Simulation summary

Calculations on a 2D sheet of ordered Hf0.5Ti0.5Se2 (uniaxially strained by +1% along a shortest lattice vector) with DFT-r2SCAN yield an electron affinity of 5.41 eV. Calculations on a sheet of YTe2I2 with BLYP yield an electron affinity of 4.28 eV. With rev-vdW-DF2, we obtain for a 2D sheet of Ca1 H4 O4 Zn1 (+1% in-plane biaxial strain) an electron affinity of 1.07 eV. With DFT-PBE, we obtain for a 2D sheet of ordered HfPtSe1.5S2.5 (+0.75% in-plane biaxial strain) an electron affinity of 4.71 eV.